Calculated properties

Formula	System	Functional	Remark	Deformation energy of the surface [eV]	Deformation energy of the adsorbate [eV]	Interaction energy of the deformed adsorbate and surface [eV]	Nonlocal dispersion term of the adsorption energy [eV]	Zero-point energy change on adsorption [eV]	Highest harmonic wavenumber of the adsorbate [cm-1]
ZrCl4 adsorbed on amorphous Al2O3 with 7.2 F per nm²	coverage 0.90 per nm², intact	r2SCAN+rVV10	one small patch, and a learned potential made the glass; the surface is metastable, as it has a lower form; a bond of the surface opens	1.62	0.95	-4.22	-0.55	0.04	431
adsorption structure of MoOCl4 on bare, non-hydroxylated m-WO3(001)	non-dissociative adsorption, θ = 0.92 nm⁻²	r2SCAN+rVV10	-	0.24	0.36	-1.81	-0.51	0.02	1047
NH3 adsorbed on the hydroxylated (010) surface of β-Ga2O3 bearing 5.8 terminal OH/nm² and 5.8 bridging OH/nm²	non-dissociative adsorption, θ = 0.73 nm⁻²	r2SCAN+rVV10	-	0.48	0.01	-1.69	-0.18	0.14	3570
ClF3 adsorbate on non-crystalline HfO2 with an areal density of 6.7 OH groups per nm²	non-dissociative adsorption, θ = 0.84 nm⁻²	r2SCAN+rVV10	one small patch, and a learned potential made the glass; at best metastable, as a reacted form is lower in r2SCAN+rVV10	0.69	0.51	-2.65	-0.27	0.02	577